At the rev-vdW-DF2//r2SCAN+rVV10 level, the reaction O-H* + VCl4 → O-VCl3* + HCl (first ligand exchange) on m-HfO$_{2}$(-111) surface with mixed hydroxylation, 2.3 bridging and 2.3 terminal OH per nm² (surface supercell of 1.31 nm²) (remark: r2SCAN+rVV10 missed its lab check on barriers; a higher saddle may lie on the way; a lower path may exist; no saddle was found; other bonds change too) shows an activation energy from the start of the reaction path of 1.75 eV.
According to DFT-r2SCAN, an O atom (bonded to 3 Ga; 2.96 Å from the defect) at an O vacancy (charge 0; the missing O was bonded to 3 Ga; nearest metals Ga at 1.4 Å, Ga at 1.8 Å, Ga at 2.2 Å, Ga at 2.8 Å and Ga at 3.0 Å) in amorphous Ga$_{2}$O$_{3}$ (a-Ga$_{2}$O$_{3}$) (remark: such values missed their lab check; a learned potential made the glass) has a C_Q (e²qQ/h) of ¹⁷O of 5.32 MHz and an EFG asymmetry parameter η of 0.27.